Calculations on an O atom (neighbours Zn at 1.90 Å (which has 4 O), Zn at 1.90 Å (4 O), In at 2.10 Å (5 O)) in amorphous In-Ga-Zn oxide (In:Ga:Zn = 1:1:4) (defect-free, quenched sample 1, 1 eV broadening, energy scale calibrated to ZnO's measured peak) with r2SCAN with half a core hole (remark: such values missed their lab check; a learned potential made the glass) yield a photon energy of the 5th of 5 absorption maxima at the oxygen K edge of 546.2 eV.
Calculations on Ru substituting for Hf (Ru(Hf)) in monoclinic HfO₂ (spin magnetic moments of 3 and 2 μB in charge states +1 and 0, respectively) with DD-r2SCAN (remark: such values missed their lab check) yield a vertical emission energy for radiative capture of an electron by the defect in charge state +1 of 3.51 eV and a vertical optical ionization energy, electron to the conduction band, initial charge state 0 of 5.18 eV.
Calculations on In_Ge at the (111) intrinsic stacking fault in Ge in Fd-3m (charge state -1) with PBEsol on rescaled r2SCAN geometries (VASP) (remark: not checked against measurements) yield a ΔE_seg (site adjacent to the fault plane, nearest position, negative = segregation favored) of -0.023 eV.
Calculations on Mg substituting for Sb (Mg(Sb)) in rhombohedral Sb₂Te₃ in R-3m with hybrid DFT (HSE06) (remark: this method missed its lab check) yield a highest thermodynamically stable charge state of 0.00 e and a lowest thermodynamically stable charge state of -1 e.
Calculations on an O vacancy near the interface of Al2O3 on Al0.25Ga0.75N(0001) (1.1 Å into the amorphous Al2O3 from interface 1, the Ga face, (0001), of Al0.25Ga0.75N against Al2O3, at a site bonded to 2 Al + 1 Ga) with TASK (remark: one site in one model; a metastable level in HSE06; a lower structure may be missing; the same calculation in HSE06 missed its lab check) yield a thermodynamic charge-state transition energy (+2/+1) from the valence band top of Al₀.₂₅Ga₀.₇₅N of 2.04 eV.
Calculations on the vacancy–S complex (V(Al)–S(N)) in w-AlN (charge -2, atom: N with 3 Al at 1.78 to 1.80 Å, 2.1 Å from the defect) with PBEsol ΔSCF on r2SCAN geometries (remark: such values missed their lab check) yield a ΔBE(N 1s) vs. defect-free bulk of -2.54 eV.
Calculations on an ordered monolayer of the thiol C8H18S (R-SH → RS* + H*, R = octyl, H* on a surface anion) on adsorbate-free monoclinic WO₃(001) surface (molecules packed at 3.69 per nm², 2 to a cell) with optB88-vdW on rev-vdW-DF2 geometries (remark: not checked against measurements; protons moved, so the layer isn't quite the equation's product) yield an energy change per molecule on reaction of the gas with the uncoated surface (negative if energy is released) of -1.87 eV.
With HSE06 on r2SCAN geometries, we obtain for an O atom (bonded to 2 In and 1 Ga; to 1 In, 1 Ga and 1 Zn without the defect; 3.63 Å from the defect) at an O vacancy (charge +2; the missing O was bonded to 2 In and 1 Ga; nearest metals Ga at 2.0 Å, In at 2.4 Å, Zn at 2.8 Å, Ga at 2.8 Å and In at 2.8 Å) in low-density amorphous InGaZnO₄ (4.75 g/cm³) (remark: such values missed their lab check; a learned potential made the glass; includes a lasting rearrangement of the glass) a ¹⁷O quadrupole coupling constant (C_Q) of 5.18 MHz.